Compound, Space group, System, Functional, Remark, Substitution energy [eV]
B2 RhIn, -, "point defect Cd_In, substituted fraction x = 1/16", vdW-DF-cx, doubtful: it includes the strain energy of another functional's geometry, 0.19
Ti4In2C, I4_1/amd, "point defect Mo_Ti (13-fold site), substituted fraction x = 1/16", r²SCAN+D3(BJ)-ATM, -, 0.98
CsCl-type cobalt aluminide, -, "point defect Ni_Co, substituted fraction x = 1/16", HSE06, -, -0.05
Ra2Si, Fm-3m, "point defect N_Si, substituted fraction x = 1/8", r²SCAN, -, 1.74
TaNbIn, I4mm, "point defect Ga_In, substituted fraction x = 1/9", PET-MAD-S 1.6 (machine-learned potential), -, -0.45
Ga2Al3P5, I-4m2, "S substituting for P (site 1 of 3), 1 in 25", PBEsol, doubtful, 0.08
In3AsSb2, P-4m2, "point defect Si_In (site 3 of 4), substituted fraction x = 1/12", PET-OMat-S (machine-learned potential), -, 0.98
orthorhombic ruthenium diboride, -, "point defect Lu_Ru, substituted fraction x = 1/8", r²SCAN+SOC, -, 1.85
BeZnS2, I-42d, "point defect Cu_Zn, substituted fraction x = 1/8", r²SCAN, -, 1.95
CsCl-type PdIn, -, "point defect W_In, substituted fraction x = 1/16", SevenNet-0 (machine-learned potential), -, 2.18
Pd2CuSn, P4/mmm, "In substituting for Sn, 1 in 8", HSE06, -, -0.23
Ti3Ta4VC4, P3m1, "point defect Nb_Ti (site 1 of 3), substituted fraction x = 1/12", PET-OMAD-S (machine-learned potential), -, 0.23
Pd2Sb, Cc, "point defect As_Sb (9-fold site), substituted fraction x = 1/12", MACE-MPA-0 (machine-learned potential), -, 0.28
HfCu2, P6/mmm, "Ag substituting for Cu, 1 in 24", HSE06, doubtful: it includes the strain energy of another functional's geometry, 0.44
Y4Se3O2, C2/m, "point defect S_Se (6-fold site), substituted fraction x = 1/9", PBEsol, -, -0.67
Y2Sc6O, Fm-3m, "point defect Ti_Y, substituted fraction x = 1/8", HSE06, -, 0.24
TaMo15, Pm-3m, "point defect Pb_Mo (site 2 of 4), substituted fraction x = 1/30", r²SCAN, -, 2.11
Y10In3Te3, P-62m, "S substituting for Te, 1 in 6", r²SCAN+rVV10, -, -0.37
La8P3NS3, R-3m, "point defect Se_S, substituted fraction x = 1/6", r²SCAN, -, 0.43
Ta2W4Mo, R-3m, "point defect Re_W (next to 3 Mo, 4 Ta and 7 W), substituted fraction x = 1/16", LDA, doubtful: it includes the strain energy of another functional's geometry, -0.31
magnesium orthosilicate (Mg2SiO4), Fd-3m, "point defect Zn_Si, substituted fraction x = 1/8", r²SCAN, -, 9.04
w-BN, P63mc, "Cu substituting for B, 1 in 24", r²SCAN-L, doubtful: it includes the strain energy of another functional's geometry, 7.92
ZrIrIn5, P4/mmm, "Hf substituting for Zr, 1 in 4", PBEsol, -, 0.65
TiCu2Al, Fm-3m, "point defect Mg_Al, substituted fraction x = 1/8", r²SCAN+SOC, doubtful: it includes the strain energy of another functional's geometry, 0.95
AgIn5S4Se4, P-42m, "point defect N_Se, substituted fraction x = 1/8", r²SCAN+D3(BJ)-ATM, doubtful: it includes the strain energy of another functional's geometry, 3.11
La2Pt4SnSi3, C222, "Ga substituting for Si (5-fold site), 1 in 9", r²SCAN+rVV10, -, 0.14
Pd2Ag7, P-62m, "point defect In_Ag (13-fold site), substituted fraction x = 1/21", SOGGA, doubtful: it includes the strain energy of another functional's geometry, -0.87
Co2AgAl4, R3m, "point defect Pt_Co (3-fold site), substituted fraction x = 1/8", LDA, doubtful: it includes the strain energy of another functional's geometry, -1.36
Heusler MnFe2Si, -, "point defect Mg_Si, substituted fraction x = 1/8", PET-OMat-S (machine-learned potential), -, 2.41
Hf3Fe8Sn, Cm, "Cu substituting for Fe (site 2 of 4), 1 in 24", r²SCAN, doubtful: it includes the strain energy of another functional's geometry, 0.84
K2HF, P4/mmm, "Ba substituting for K (next to 4 F and 2 H), 1 in 16", MACE-MPA-0+D3(BJ) (machine-learned potential), -, 0.11
nickel aluminum oxide (NiAl2O4), I4_1/amd, "point defect Ta_Al, substituted fraction x = 1/8", rev-vdW-DF2, doubtful: it includes the strain energy of another functional's geometry, 1.43